Computed values

DFT-PBE run on CuAu-I-type MnPd, neutral Mn(Pd) center, simulation box of 32 atoms finished: electronic density of states near the Fermi level (within about 0.4 eV) = 0.537 states/eV per atom, spin polarization near the Fermi level = -14.06 %, net spin magnetisation per cell = 4.29 μ_B, largest atomic spin magnetic moment = 3.803 μ_B
LAK run on Co4HfZrSi2Ge2 [Amm2] finished: electronic density of states near the Fermi level (within about 0.4 eV) = 0.467 states/eV per atom
DFT-PBE run on HfNb2CN2 [P-3m1], Zr substituting for Hf, 1 in 4 finished: electronic density of states near the Fermi level (within about 0.4 eV) = 0.356 states/eV per atom
DFT-r2SCAN run on NbMoN2 [P3m1], neutral Mo(Nb) center (site 2 of 2), simulation box of 32 atoms finished: electronic density of states near the Fermi level (within about 0.4 eV) = 0.304 states/eV per atom
GFN1-xTB (tight binding) run on Si7C6Ge [Imm2], In(Si) center (site 3 of 4), dopant: In, 14.3% finished: electronic density of states near the Fermi level (within about 0.4 eV) = 0.148 states/eV per atom
DFT-r2SCAN run on Hf2Ti5N7 [P-1] finished: electronic density of states near the Fermi level (within about 0.4 eV) = 0.384 states/eV per atom
DFT-PBEsol run on AgGa4 [Ccce] finished: electronic density of states near the Fermi level (within about 0.4 eV) = 0.345 states/eV per atom
DFT-PBEsol run on Pb4Si4C5Ge3 [Pm] finished: electronic density of states near the Fermi level (within about 0.4 eV) = 0.212 states/eV per atom
DFT-r2SCAN run on MnZn5O6 [P3m1], Ga(Zn) center (site 4 of 5), dopant: Ga, 20% finished: electronic density of states near the Fermi level (within about 0.4 eV) = 0.077 states/eV per atom, spin polarization near the Fermi level = 1.60 %, net spin magnetisation per cell = 5.025 μ_B, largest atomic spin magnetic moment = 4.472 μ_B
optB88-vdW run on Au2P3TeI2 [Pm] finished: electronic density of states near the Fermi level (within about 0.4 eV) = 0.564 states/eV per atom
DFT-PBEsol run on TiCo2NiSi5 [Imm2], neutral V(Ti) center, simulation box of 36 atoms finished: electronic density of states near the Fermi level (within about 0.4 eV) = 0.437 states/eV per atom
PBE+D3(BJ) run on rhombohedral antimony, neutral V(Sb) center, simulation box of 32 atoms finished: electronic density of states near the Fermi level (within about 0.4 eV) = 0.347 states/eV per atom